First-principles data

Within r2SCAN, Si incorporated on the Ga sublattice in indium gallium selenide (InGaSe3) [No. 155] (1 of 6 replaced) is found to have a lattice constant a of 6.731 Å, a lattice constant c of 18.13 Å, a mean distance from the doped site to its 6 nearest neighbours of 2.557 Å and a change in volume per atom of 0.095 %.